Simulation summary

Crystal; Space group; System; Method; Remark; Result; experimental value
TiSnPtSe6; P312; -; LDA; doubtful: it relaxed to a cell whose proportions differ from the given one's by over 8%; maximum zone-centre vibrational frequency of the computational cell 236.2 1/cm; -
Pt5Ag3; Cmmm; neutral Pt vacancy (VPt) (site 3 of 3), Pt-rich environment, 32 atoms per supercell; BEEF-vdW; doubtful: it includes the strain energy of another functional's geometry; E_form 0.7 eV; -
HfPd6Al; P4/mmm; Ni incorporated on the Pd sublattice (NiPd) (next to 4 Hf and 8 Pd), 1/24 substitution; PBEsol; -; density of electronic states g(E) within roughly 0.4 eV on either side of the Fermi level 0.498 states/eV per atom; -
CaIrO4; P21/c; (010) face, 5.1 Å thick; PBEsol; -; E_vac − E_VBM 5.4 eV; -
MoW3ReS9Te; Cm; -; HSEsol; doubtful: it includes the strain energy of another functional's geometry; E_mix (ref. Mo4ReS9Te and W4ReS9Te, both Cm) 1.499 meV/atom; -
V5Mo; Cmmm; -; HISS; doubtful: it relaxed to a cell whose proportions differ from the given one's by over 8%; volume 13 Å3/atom; -
ScInN2; Pmc21; -; r2SCAN; -; CBM effective mass 0.35 mₑ; -
Na2CrO4; I-42m; neutral antisite Cr on the Na sublattice (CrNa), supercell of 28 atoms; evGW0@r2SCAN; -; calculated width of the largest electronic gap close to E_F 2.180 eV; -
Zr3Fe2Ir; P4/mmm; -; PBEsol; -; "unit-cell parameter a 3.183 angstrom; unit-cell parameter c 9.538 angstrom"; -
LaPtGaN; P4/nmm; neutral antisite Ga on the Pt sublattice (GaPt), supercell of 32 atoms; r2SCAN; -; "average outward breathing displacement of the defect's nearest neighbours 0.007 angstrom; largest atomic shift in the host crystal 0.069 angstrom"; -
Ni2B; Fm-3m; (110) surface, 8.5 Å film; HSE06; -; calculated E_gap 0.0 eV; bulk Ni2B (I4/mcm): band gap = 0 eV (metallic, no gap)
Ni3Sb; I4/mmm; (100) face, 9.2 Å thick; r2SCAN; -; density of electronic states g(E) within roughly 0.2 eV on either side of the Fermi level 1.143 states/eV per atom; -
bridgmanite (MgSiO3); -; Na incorporated on the Mg sublattice (NaMg), 1/8 substitution; PBEsol; doubtful; "total spin moment m_s of the cell 0.213 μ_B; largest local magnetic moment (spin contribution) 0.030 μ_B"; -
Ca2PdZn4Si3; P-4m2; -; r2SCAN+SOC; -; density of electronic states g(E) within roughly 0.4 eV on either side of the Fermi level 0.300 states/eV per atom; -
Ti3Ta2NbRu6; I4/mmm; neutral antisite Ta on the Ti sublattice (TaTi) (site 1 of 2), 24-atom supercell, referenced to the pure elements; PET-OMat-S (machine-learned potential); -; E_form 1.0 eV; -
SrZnOTe; Cmc21; -; PBEsol; -; volume 23 Å3/atom; -
CaNi2RuO6; R3; -; BEEF-vdW; doubtful; "density of electronic states g(E) within roughly 0.4 eV on either side of the Fermi level 0.515 states/eV per atom; spin polarization ratio near the Fermi energy 33.60 %; largest local magnetic moment (spin contribution) 1.564 μ_B"; -
Ca3InN3; Cmcm; (001) face, 7.5 Å thick; PBEsol; -; electron affinity (EA) 3.2 eV; -
Na2PdZnO4; P2/m; -; HSEsol; doubtful; directional harmonic mean hole mass ⟨1/m_h*⟩⁻¹ 1.312 mₑ; -
half-Heusler ZrPdGe; F-43m; -; HSE06; -; "calculated width of the largest electronic gap close to E_F 0.882 eV; calculated energy gap between occupied and unoccupied states 0.882 eV"; -
Zn8SeTe7; Pmm2; -; PBEsol; -; incompressibility 52 GPa; -
Ti4O5; I4/m; S incorporated on the O sublattice (SO) (5-fold site), 1/20 substitution; PBEsol; -; density of electronic states g(E) within roughly 0.4 eV on either side of the Fermi level 0.476 states/eV per atom; -
Pb2TiNbO6; P4/mmm; Ru incorporated on the Ti sublattice (RuTi), 1/4 substitution; r2SCAN+SOC; doubtful: it includes the strain energy of another functional's geometry; substitution energy E_sub 5.2 eV; -
LiNbO3-type LiTaO3; -; Sb incorporated on the Ta sublattice (SbTa), 1/14 substitution; HSE06; -; substitution energy E_sub 5.6 eV; -
Ta5Cu4Ge4; P-1; Zr substituting for Ta (11-fold site), 1 in 10; r2SCAN-L; doubtful: it includes the strain energy of another functional's geometry; substitution energy E_sub -1.1 eV; -
RuNi3Al4; Cmmm; Ir incorporated on the Ru sublattice (IrRu), 1/4 substitution; optPBE-vdW; -; substitution energy E_sub -0.4 eV; -
SrPdP; P-6m2; (11-20) face, 8.2 Å thick; r2SCAN+D3(BJ)-ATM+SOC; -; calculated E_gap 0.0 eV; -
Ti3AlC; Cmcm; neutral Ti vacancy (VTi) (15-fold site), supercell of 30 atoms; r2SCAN; -; density of electronic states g(E) within roughly 0.4 eV on either side of the Fermi level 0.695 states/eV per atom; -
K2Ca2PAs; P4mm; Ge incorporated on the As sublattice (GeAs), 1/4 substitution; SCAN0; -; "calculated width of the largest electronic gap close to E_F 1.167 eV; calculated energy gap between occupied and unoccupied states 0.000 eV; total spin moment m_s of the cell 1 μ_B; largest local magnetic moment (spin contribution) 0.304 μ_B"; -
V5Ir; Cmmm; (010) face, 6.2 Å thick; HSE06; -; work function Φ 4.8 eV; -
Sc2SbTe; R3m; (11-20) face, 6.0 Å thick; rev-vdW-DF2; doubtful: it includes the strain energy of another functional's geometry; surface energy σ 1.0 J m⁻²; -
TaCo2Cu; P4/mmm; -; PBEsol; doubtful: the average over energy may be far from the value at the Fermi level itself, and can even change the other way; density of electronic states g(E) within roughly 0.4 eV on either side of the Fermi level 0.294 states/eV per atom; -